Simulation summary

## orthorhombic RhTeCl in Pmmn
r2SCAN+D4 results
exfoliation energy: 18.5 meV/Å^2

## cubic Rh6Sc2P in Fm-3m
r2SCAN results
mean atomic volume: 15.2 Å³ per atom

## tetragonal SnGa2Ru in P42/mnm
PBEsol, harmonic results
lowest non-acoustic phonon frequency at Γ using the PBEsol functional (negative values denote imaginary modes): -22 cm⁻¹
ω_max(Γ) (PBEsol, no NAC): 299 cm⁻¹
lowest cell-doubling zone-boundary phonon frequency from PBEsol (imaginary frequencies given as negative): -18 cm⁻¹
most negative phonon frequency (PBEsol, 0 if no imaginary modes): -22 cm⁻¹
PBEsol highest phonon frequency ω_max: 300 cm⁻¹

## rhombohedral ordered Na0.5Li2.5Sn in R3m
r2SCAN results
net magnetic moment μ: 0.00 μ_B/atom

## half-Heusler BiPdDy
r2SCAN results
heat of formation: -1.06 eV per atom

## HfZrN2 in R-3m
isotropic Eliashberg theory in PBEsol results
isotropic Migdal–Eliashberg critical temperature: 7.1 K

## rhombohedral LuNaSe2 in R-3m
HSE06 results
theoretical lowest direct bandgap: 3.91 eV

## tetragonal MnNaP in P4/nmm
HSE06 results
theoretical lowest direct bandgap: 2.12 eV

## cubic Ga2BeO4 in Fd-3m
r2SCAN results
electron Fröhlich coupling constant α: 1.36
large-polaron binding energy E_p (electrons): 131.8 meV
optical dielectric constant entering the Fröhlich polaron model: 3.57
static dielectric constant used in the polaron calculation: 11.3
mode-averaged longitudinal polar-optical phonon energy: 95 meV

## triclinic TiBr2Cl4 in P1
r2SCAN+rVV10 results
density: 2.67 g/cm³
decomposition energy ΔE_d (compound minus competing phases): 32 meV/atom
cohesive energy per atom: 3.19 eV per atom

## hexagonal SnInSr in P63mc
r2SCAN results
r2SCAN resistivity of a square wire of width 8 nm at 300 K: 41.4 μΩ cm

## Ti3SnH in P4/mmm
r2SCAN results
heat of formation: -0.44 eV per atom

## rhombohedral Ta2CdNaS4 in R-3m
r2SCAN results
heat of formation: -1.15 eV per atom

## monoclinic La3ONS2 in C2/m
r2SCAN results
net magnetic moment μ: 0.00 μ_B/atom

## cubic CuNb6Ge in Pm-3
PBEsol with the coupling to phonons results
Sommerfeld coefficient: 90.80 mJ/(mol K²)

## tetragonal CdPdMg in P4/nmm, wavelength: 800, thickness: 10
PBEsol results
minimum ħω_p over polarizations: 5.90 eV
second-highest principal plasma energy divided by the highest: 0.83
reflectance at 800 nm: 84 %
−ε′/ε″ (800 nm): 2.06
L* colour parameter: 88
redness (a*): 1